DFT results

crystal	symmetry	case	method	remark	result	experiment
ZrHfAs	I4/mmm, #139	-	r2SCAN meta-GGA	-	net magnetic moment μ 0.00 μB per atom	-
niobium iron antimonide	Pnma, #62	-	r2SCAN meta-GGA	-	ΔEf 0.01 eV/atom	-
NiHfAs	R3m, #160	-	r2SCAN meta-GGA	-	volume per atom 15.7 Å3/atom	-
ZnZr₃	Pm-3n, #223	-	r2SCAN meta-GGA	-	volume per atom 20.6 Å3/atom	-
HfScAgSe₄(001) surface	Pm, #6	-	r2SCAN meta-GGA	may be polar	γ_surf 0.41 J m-2	-
CsMo3As3	P63/m	(13-40) surface	r2SCAN meta-GGA	perhaps lowered by a distortion	γ_surf 0.04 J m-2	-
MgCaTe₂	R-3m, #166	-	DD-r2SCANH with spin-orbit coupling	-	calculated band-gap energy 2.66 eV	-
NiAu7In	P312	slab: large	r2SCAN meta-GGA	−0.19 eV on another face	energy of hydrogen adsorption with the regularized-restored SCAN (r²SCAN) functional 0.10 eV	-
NiLa₂O₄	P4₂/ncm, #138	-	r2SCAN meta-GGA	-	bulk modulus B0 136 GPa	-
W₂CuTmO₈	P2/c, #13	-	HSE06 hybrid DFT	-	ΔEf -2.30 eV/atom	-
CsB₄O₆	P2₁/c, #14	-	r2SCAN meta-GGA	-	calculated band-gap energy 3.93 eV	-
GeSi2N4	Fd-3m	-	HSE06 hybrid DFT	-	calculated band-gap energy 4.66 eV	-
Be₃ZnCd₄S₈	P1, #1	-	r2SCAN+rVV10	-	modulus of rigidity (G) 31 GPa; tensile modulus 82 GPa	-
Ga₆NiFe(111) surface	Pmn2₁, #31	-	RPBE	relaxed again to a volume 8% larger than its try's	RPBE adsorption energy of H -0.34 eV	-
monoclinic gallium(III) sulfide	Cc, #9	-	r2SCAN meta-GGA	-	ΔEf -0.81 eV/atom	formation enthalpy = -122.8 kcal/mol (298 K)
OsBa₂LiO₆(111) surface	Fm-3m, #225	-	r2SCAN meta-GGA	-	work function φ 3.26 eV	-
V₂AlFeO₈	C2/m, #12	-	r2SCAN+U	-	modulus of rigidity (G) 65 GPa; tensile modulus 164 GPa	-
AlIn₂Mg₃P₃Se₂S	Pmn2₁, #31	-	r2SCAN+rVV10	-	volumetric mass density 3.50 g/cc; ΔE vs. competing phases 49 meV per atom; E_coh per atom 3.76 eV/atom	-
zinc selenide	P-3m1, #164	wavelength: 589	HSE06 with independent particles, at 589 nm	-	real part of the refractive index at 589 nm from HSE06 bands (provided the direct gap exceeds the photon energy) 2.15; birefringence Δn at 589 nm from the HSE06 band structure (for a photon energy below the direct gap) 0.106	-
W₃Ti₃C₂N₄	P6₃/mmc, #194	-	r2SCAN meta-GGA	-	bulk modulus B0 346 GPa	-
SnAgNaTe₂(111) surface	P4/nmm, #129	-	r2SCAN+rVV10	-	γ_surf 0.43 J m-2	-
Y₄SrSi₃O₁₃	P-3, #147	-	r2SCAN meta-GGA	-	net magnetic moment μ 0.00 μB per atom	-
AlFe₃Sc₂	P6₃/mmc, #194	-	r2SCAN meta-GGA	-	largest site-resolved magnetic moment 2.42 μ_B; μ0M 0.00 T; Fermi-level spin polarization magnitude 0.00 %; energetic preference for ferromagnetism over the lowest-lying alternative ordering -22 meV per magnetic atom	-
Co₂ScAs	Fm-3m, #225	-	r2SCAN meta-GGA	-	bulk modulus B0 159 GPa	-
W₃InO₆	P-1, #2	-	r2SCAN meta-GGA	-	volume per atom 14.8 Å3/atom	-
ordered Ta₁.₅Nb₀.₅Ni(101) surface	Fmm2, #42	treated as non-magnetic	r2SCAN meta-GGA	-	γ_surf 2.84 J m-2	-
AuTi₂N	P4/nmm, #129	-	r2SCAN meta-GGA	-	ΔEf -1.17 eV/atom	-
lanthanum magnesium pentaborate	P2₁/c, #14	-	r2SCAN meta-GGA	-	volumetric mass density 3.94 g/cc; ΔE vs. competing phases -17 meV per atom; E_coh per atom 6.74 eV/atom	-
Mo₃Ir₂O₁₂	R-3c, #167	-	the study of doping limits (r2SCAN, against HSE06's band edges)	-	p-type pinning energy relative to the VBM 0.20 eV; n-type doping limit below the CBM 0.56 eV	-
Al₃Pt₂Ir₆Sc₇CsTe₂	Pmmm, #47	-	r2SCAN meta-GGA	-	modulus of rigidity (G) 43 GPa; tensile modulus 108 GPa	-
6H-Ir₂CeBa₃O₉	-	-	r2SCAN meta-GGA	-	ΔEf -2.41 eV/atom	-
LaTiN2	P4/nmm	-	DFT (PBEsol)	-	volume per atom 14.0 Å3/atom	-